First-principles data

Calculations on an O atom (neighbours Ga at 1.81 Å (which has 3 O), Zn at 2.02 Å (5 O), In at 2.14 Å (5 O); 2.98 Å from the defect) at an O vacancy (charge +1; the missing O was bonded to 2 Ga and 1 Zn; nearest metals Ga at 1.6 Å, Zn at 1.8 Å, Ga at 2.0 Å, Ga at 3.3 Å and Ga at 3.4 Å) in amorphous In-Ga-Zn oxide (In:Ga:Zn = 1:1:4) with r2SCAN meta-GGA (remark: not checked against measurements; a learned potential made the glass; it may ionize in a larger cell; this form is never the stable one in HSE06) yield a ¹⁷O isotropic hfcc of -32.4 MHz, an oxygen-17 principal hyperfine parameter A of smallest magnitude of -20.9 MHz, an intermediate-magnitude ¹⁷O A-tensor principal component of -21.0 MHz and a largest-magnitude ¹⁷O A-tensor principal component of -55.2 MHz.

With harmonic transition-state theory on optB88-vdW//rev-vdW-DF2, we obtain for the elementary step acac* → CH$_3$C(O)CHC(CH$_2$)O* + H* on the (111) surface of copper (acac: acetylacetonate) (remark: the same calculation in rev-vdW-DF2 missed its lab check on barriers) a base-10 logarithm of the forward reaction rate constant in s⁻¹ at 200 °C of -0.1, a base-10 logarithm of the forward reaction rate constant in s⁻¹ at 300 °C of 2.0, a base-10 logarithm of the forward reaction rate constant in s⁻¹ at 400 °C of 3.4 and a 300 °C reverse rate constant per site at unit coverages, log10(k/s⁻¹) of 7.3.

With scalar-relativistic MP2, we obtain for an isolated pair of neutral He and Hf atoms (lowest electronic state found, relative to the separate atoms) (remark: not checked against measurements; lacks spin-orbit coupling, which matters here) an energy relative to the separated atoms at R = 3.25 Å of 0.064 eV.

Calculations on a neutral Ta vacancy in Ta (Im-3m) with PBEsol on r2SCAN geometries (remark: not checked against measurements) yield a formation energy of 3.27 eV.

With r2SCAN on r2SCAN+rVV10 geometries, we obtain for intact adsorbed HNEtMe on bare Si(100) in the p(2×2) buckled-dimer reconstruction (coverage = 0.85/nm2) a ΔE$_{vac}$ (adsorbate-covered minus adsorbate-free surface) of -1.10 eV.

With DD-PBE0 on HSE06 geometries, we obtain for a Zn-on-Ga antisite in Ga1 In1 O4 Zn1 (P2/m, #10) (Ga and Zn ordered in rows, charge +1, spin 1, about Cs symmetry, nucleus: Zn with 4 O at 1.94 to 1.99 Å, 2.47 Å from the atom with the most spin, mean of 2 alike) (remark: the sign means little, as η is near 1) a ⁶⁷Zn electric quadrupole coupling e²qQ/h of 6.03 MHz.

Calculations on the transition state for diffusion of O into the Al-terminated θ-CuAl2(001) surface (O overlayer of areal density 9.6 nm⁻² (7 atoms per cell), most weakly held atom between its optimal sites on the surface and no more than 2.15 Å beneath it, remainder left adsorbed) with rev-vdW-DF2 (remark: the layer reconstructs the surface, and other reconstructions may be lower; a whole plane shifted sideways, so it may depend on the slab's size) yield a vibrational wavenumber of O in the frozen host (lower of two modes normal to the path) of 361 cm^-1 and a higher frequency of the two O modes orthogonal to the reaction coordinate in a rigid host of 506 cm^-1.

With a collision-limit estimate on ωB97M-V//PBE0-D3(BJ) with Lindemann falloff, we obtain for the gas-phase reaction cyclo[CH2CH2CH2CH2CH2CH2CHCH] → cyclo[CH2CH2CH2CHCH2CH2CHCH] + H (remark: not checked against measurements) a log10 of an upper bound on the rate constant in s⁻¹ at 300 °C, in 100 Pa of N$_2$ of -18.0.

With r2SCAN+rVV10, we obtain for the reconstructed fluorinated monoclinic ZrO$_2$($\bar{1}$11) surface bearing F, after adsorption of 4.5 HF/nm² (in-plane supercell area: 1.33 nm2) (remark: a rebuilt layer, which a real surface needn't reach; from a provisional projection) a mean ICOHP of the intact O–Zr back bonds before modification, for surface O bonded to 1 H of the added atoms of -4.64 eV and an average O-Zr back-bond ICOHP after surface modification (unbroken bonds, surface O with 1 added H) of -4.26 eV.

With transition-state theory on optB88-vdW//r2SCAN+rVV10 (no better than guessing on published processes), we obtain for the initial uptake of methylsilane with no inhibitor on bare Si(100), with buckled dimers (p(2×2)) versus methylated amorphous SiO2 (a model of SiOCH), with 2.8 Si-CH3 and 1.4 OH per nm² (partial pressure of the precursor: 10 Pa) (remark: r2SCAN+rVV10 missed its lab check on sticking probabilities; first steps on ideal surfaces, not a film's selectivity; one patch of a glass that a learned potential made; the limits are for a further step that takes 1 s or no time; the slab may have a lower form; this approach missed its lab check on selectivity; uptake on bare Si may be too low) a log10 relative uptake rate (bare Si vs. SiOCH, 600 °C, lower limit) of 6.4 and an upper limit on the base-10 logarithm of the ratio of precursor uptake rates on bare silicon versus SiOCH at 600 °C of 7.5.

Calculations on one additional Mo atom in an amorphous SiOₓ network with x = 1.5 (q = +2, E$_F$ = E$_g$/2 above the VBM, average of the lowest-energy sites of all cells) with HSE06 on r2SCAN geometries (remark: not checked against measurements; the glass is a bond-switching model; the glass settled further in some cells) yield a solution energy relative to an isolated Mo atom of 0.73 eV.

With HSE06 on r2SCAN geometries, we obtain for a Zn atom (bonded to 4 O; 3.88 Å from the defect) at an O vacancy holding one H (charge +1; as H on metal; the missing O was bonded to 3 In and 1 Zn; nearest metals Zn at 1.9 Å, In at 2.2 Å, In at 2.3 Å, In at 2.7 Å and Zn at 3.6 Å) in amorphous In-Ga-Zn-O (In:Ga:Zn = 1:1:2) (remark: such values missed their lab check; a learned potential made the glass; includes a lasting rearrangement of the glass) a ⁶⁷Zn NMR quadrupolar coupling parameter C_Q of 21.6 MHz.

Calculations on an O atom (bonded to 1 In and 2 Ga; 2.80 Å from the defect) at an O vacancy holding one H (charge +1; as H on metal; the missing O was bonded to 2 In and 2 Ga; nearest metals Ga at 1.8 Å, Ga at 2.2 Å, In at 2.3 Å, In at 2.7 Å and Ga at 3.5 Å) in amorphous In-Ga oxide (In:Ga = 1:2) with r2SCAN meta-GGA (remark: not checked against measurements; a learned potential made the glass; includes a lasting rearrangement of the glass; without the cell's charged background, about 0.2 eV higher per unit of positive charge; with the core hole its sign may differ) yield an initial-state O 1s core-level binding energy shift relative to the O average in the defect-free film of -0.24 eV and an O 1s binding energy shift without final-state effects, relative to the same atom in the absence of the defect of 0.02 eV.

With rev-vdW-DF2, we obtain for Rh_Mo in free-standing monolayer 2H-MoSe$_2$ (remark: not checked against measurements) a neutral-state formation energy (reference phases: FCC Rh, BCC Mo) of 2.93 eV.

Calculations on the etch step *HfCl3 + *O + HF(g) + H2O(g) → *HfCl3-F + *O-H + H2O(g) (HF splitting its H-F bond over HfCl3 and O, with H2O as the proton's relay) on chlorinated m-HfO$_2$($\bar{1}$11) with Cl coverages of 2.3 nm⁻² terminal and 6.9 nm⁻² bridging (in-plane supercell area: 1.31 nm2) with r2SCAN+rVV10 (remark: includes the strain of a crowded layer) yield a zero-point energy correction to the reaction energy, from separated reactants to separated products of 0.10 eV.

With r2SCAN meta-GGA, we obtain for an Ag substitutional in bcc Mo (remark: the same calculation in PBEsol missed its lab check) an elastic dipole P, with P$_{ij}$ = P δ$_{ij}$ (positive for expansion of the host) of 2.0 eV.

With HSE06 hybrid DFT, we obtain for interstitial O in α-Al2O3 (R-3c) (in its lowest form at each charge) (remark: not checked against measurements) a relaxation volume of the defect with charge -2, electron chemical potential at the VBM of 11.4 Å^3, a relaxation volume in charge state -2 with the Fermi level at the conduction band minimum of -5.0 Å^3, a slope of defect formation energy vs. (001) biaxial tensile strain, charge state -2, Fermi level at VBM of -530 meV/%, a lowest slope of formation energy vs. tensile strain among defect orientations, uniaxial stress along [100], charge -2, Fermi level at the valence band maximum of -194 meV/% and an upper limit over orientations of the formation energy vs. tensile strain slope, uniaxial stress along [100], charge -2, Fermi energy at the valence band edge of -170 meV/%.

Calculations on the gas-phase reaction Al(hfac)(CH3)2 → Al(hfac)(CH3) + CH3 (hfac: hexafluoroacetylacetonate) with a collision-limit estimate on PBE0-D3(BJ) with Lindemann falloff (remark: not checked against measurements) yield a log10 of an upper bound on the rate constant in s⁻¹ at 300 °C, in 100 Pa of N$_2$ of -4.4.

Calculations on an isolated pair of neutral C and P atoms (lowest electronic state found, classical scattering by the repulsive part of the potential, by centre-of-mass energy) with scalar-relativistic Hartree-Fock (remark: not checked against measurements) yield a σ$_m$ at 100 eV of 1.96 Å², a σ$_m$ at 300 eV of 0.963 Å², a σ$_m$ at 1000 eV of 0.393 Å² and a σ$_m$ at 3000 eV of 0.145 Å².

With HISS, we obtain for interstitial H in non-crystalline In$_2$O$_3$ (site-averaged) (remark: a learned potential made the glass; not checked against measurements; leaves out levels buried in the valence band, so may be too shallow; some of its traps are shallow in r2SCAN, and may ionise in a larger cell) a filled Kohn-Sham defect level relative to the conduction band minimum (charge -1, as a hydroxyl beside two trapped electrons) of -0.91 eV.

With ωB97M-V/SMD//B3LYP-D4 with no outer waters, we obtain for the [In(C$_7$H$_6$N$_2$)(H$_2$O)$_5$]³⁺ complex in water (octahedral, singlet, ligand bound by 1 ring N, protonated at ring N; ligand, in any protonation state: benzimidazole) a HOMO energy of -9.283 eV, a LUMO level (possibly a diffuse orbital) of -0.064 eV, a solvation energy from a continuum solvent model of -1745.7 kJ/mol and a dipole moment about the center of mass of 13.87 D.

Calculations on a single gas-phase pair of neutral Te and Os atoms (lowest electronic state found, unrestricted calculation) with scalar-relativistic r2SCAN yield a ⟨S²⟩ at 0.4 Å of 0.00, a ⟨S²⟩ at 0.45 Å of 0.00, a ⟨S²⟩ at 0.5 Å of 2.00, a ⟨S²⟩ at 0.6 Å of 1.00, a ⟨S²⟩ at 0.7 Å of 2.01 and a ⟨S²⟩ at 0.8 Å of 2.01.

Calculations on the O PKA in O2 Si1 (low-quartz structure, struck atom bound to 2 Si, 0 K box of 180 atoms, launched with 18.8 eV of kinetic energy away from one neighbour ca. 3° off their bond line, 43° off a direct hit on a bonded atom and 109° off the c axis, Si lying 1.2 Å ahead at a lateral offset of 1.1 Å, one simulation) with r2SCAN molecular dynamics yield an E$_{kin}$ of the PKA at 2.99 fs of 14.65 eV, an E$_{kin}$ of the PKA at 3.74 fs of 12.93 eV, an E$_{kin}$ of the PKA at 6.16 fs of 9.76 eV, an E$_{kin}$ of the PKA at 9.03 fs of 8.92 eV, an E$_{kin}$ of the PKA at 12.18 fs of 7.10 eV and an E$_{kin}$ of the PKA at 19.38 fs of 3.85 eV.

With harmonic transition-state theory on RPBE//rev-vdW-DF2, we obtain for WO(OH)Cl$_2$* + H* → WOCl$_2$* + H$_2$O* on Si-terminated tetragonal WSi$_2$(112) (remark: the saddle is only one stage's, and another may be higher; DFT didn't follow the whole path) a 300 °C reverse rate constant per site at unit coverages, log10(k/s⁻¹) of 5.3.

Calculations on interstitial F in the subsurface of Al/Co-terminated CoAl(110) (F areal density 1.5 nm⁻², energetically preferred site in the top 2.15 Å of the solid) with rev-vdW-DF2 yield a frozen-host frequency of the lowest-lying of the three vibrational modes of the fluorine atom of 282 cm^-1, a vibrational wavenumber of F in the frozen host (intermediate mode of three) of 324 cm^-1 and a F vibrational frequency (highest of three modes, frozen lattice) of 459 cm^-1.

Calculations on SiH$_3$CH$_3$* → SiH$_2$CH$_3$* + H* on the Si-terminated C54-TiSi$_2$(111) surface with RPBE//rev-vdW-DF2 (remark: only an estimate, as no saddle converged; the reactant is unbound in this method, so this means little) yield an activation barrier relative to the adsorbed reactant of 0.10 eV.

Calculations on the reaction Ni* + 2 Cl* + 2 PMe3(g) → NiCl2(PMe3)2(g) at the added Ni atom (originally bonded to 4 Cl) on NiCl$_2$(10$\bar{1}$4) with a single extra NiCl$_2$ formula unit (in-plane supercell area: 1.44 nm2) with rev-vdW-DF2//r2SCAN+rVV10 (remark: not checked against measurements; another spin state is close in energy) yield a total reaction energy per atom removed of -2.42 eV.

With B3LYP-D4/C-PCM with no outer waters, we obtain for the hydrated NCS⁻ ion in solution (singlet; ligand, in any protonation state: thiocyanate) a zero-point vibrational energy of 22.8 kJ/mol.

With B3LYP-D4/C-PCM with no outer waters, we obtain for [SnCl$_3$(OH)$_2$(H$_2$O)]- (solvent: water) (singlet state, octahedral geometry) a shortest bonded Sn–Cl distance of 2.451 angstrom, a max. Sn-Cl bond distance of 2.479 angstrom, a tin–hydroxide bond length of 2.034 angstrom and a distance between tin and the coordinated water oxygen of 2.351 angstrom.

With r2SCAN+rVV10, we obtain for the reaction RuO4 → RuO4* (between the inhibitors) at a full inhibitor layer of ethanethiol (bound by EtSH → C2H5S* + ½ H2; 6.3 per nm²) on pristine Ru(0001) (1.57 nm² periodic slab model) (remark: not checked against measurements; the inhibitors move aside, over an unknown barrier; the top may be a constrained point on the way into the layer) an E$_{TS}$ − E(separated reactants) of -0.44 eV.

Calculations on Ag1 In3 Zr5 (P6$_3$/mcm, #193) (r2SCAN lattice parameters and atomic positions) with r2SCAN meta-GGA yield a Fermi velocity averaged over the Fermi surface of 2.96 ×10⁵ m/s.

Calculations on splitting of chemisorbed TiBr$_4$ into adsorbed TiBr$_3$ and a bromine adatom on Al-terminated Al$_3$Ti(110) with harmonic transition-state theory on r2SCAN+rVV10//rev-vdW-DF2 (remark: the same calculation in rev-vdW-DF2 missed its lab check on barriers; may include the slab's own magnetism; the program warned about an electronic state; no saddle was found on the path) yield a base-10 logarithm of the forward reaction rate constant in s⁻¹ at 200 °C of 11.2, a base-10 logarithm of the forward reaction rate constant in s⁻¹ at 300 °C of 11.8, a base-10 logarithm of the forward reaction rate constant in s⁻¹ at 400 °C of 12.1 and a 300 °C reverse rate constant per site at unit coverages, log10(k/s⁻¹) of 12.0.